formula & space group & case & method & density of states at the Fermi level [states/eV per atom] \\
\hline
TlIr$_2$Ge$_2$ & No. 164 & on the lattice of Ir2TlSi2 & optB86b-vdW & 0.236 \\